Calculated properties

PBE0-D3(BJ)//ωB97X-D3(BJ) run on gas-phase ion-pair formation e⁻ + Pt(CO)3(CNMe) → Pt(CO)3⁺ + CNMe⁻ (as loosely held pieces) + e⁻, CNMe: methyl isocyanide (remark: not checked against measurements) finished: thermodynamic energy threshold E_thr at 0 K = 9.83 eV
r²SCAN-D4//ωB97X-D3(BJ) run on the gas-phase dissociative ionization e⁻ + AsCl2(OiPr) → AsCl2 + OiPr⁺ (rearranged) + 2 e⁻ (remark: not checked against measurements) finished: thermodynamic energy threshold E_thr at 0 K = 8.75 eV
ωB97M-V//ωB97X-D3(BJ) run on gas-phase dissociative ionization e⁻ + BMe3(OMe2) → BMe2(OMe2)⁺ + CH3 + 2 e⁻ (remark: not checked against measurements) finished: thermodynamic energy threshold E_thr at 0 K = 8.37 eV
PBE0-D3(BJ)//ωB97X-D3(BJ) run on gas-phase dissociative ionization e⁻ + AlMe(SMe) → AlMe + SMe⁺ (rearranged) + 2 e⁻ (remark: not checked against measurements) finished: thermodynamic energy threshold E_thr at 0 K = 10.45 eV
CCSD(T)//ωB97X-D3(BJ) run on reaction TiF₄(NH₃)(g) + e⁻ → TiF₃(NH₃)⁺(g) + F⁻(g) + e⁻ (remark: not checked against measurements) finished: thermodynamic energy threshold E_thr at 0 K = 9.36 eV
CCSD(T)//ωB97X-D3(BJ) run on the gas-phase dissociative electron attachment e⁻ + GaMePh → GaMe + Ph⁻ (remark: not checked against measurements) finished: thermodynamic energy threshold E_thr at 0 K = 0.77 eV
CCSD(T)//ωB97X-D3(BJ) run on dissociative electron attachment to gas-phase CoCl(CO)₃ producing CoCl(CO)₂⁻ and CO (remark: not checked against measurements; some of this molecule's thresholds have a large triples correction; a ground state's spin is unsure) finished: thermodynamic energy threshold E_thr at 0 K = -1.00 eV
PBE0-D3(BJ)//ωB97X-D3(BJ) run on gas-phase ion-pair formation e⁻ + NbCl4(NHtBu) → NbCl4⁻ + NHtBu⁺ (rearranged) + e⁻ (remark: not checked against measurements) finished: thermodynamic energy threshold E_thr at 0 K = 5.00 eV
r²SCAN-D4//ωB97X-D3(BJ) run on reaction PCl₂(NiPr₂)(g) + e⁻ → PCl(NiPr₂)⁺(g) + Cl⁻(g) + e⁻ (remark: not checked against measurements) finished: thermodynamic energy threshold E_thr at 0 K = 6.28 eV
PBE0-D3(BJ)//ωB97X-D3(BJ) run on gas-phase dissociative electron attachment e⁻ + MgCpPh → MgCp⁻ + Ph (remark: not checked against measurements) finished: thermodynamic energy threshold E_thr at 0 K = 2.08 eV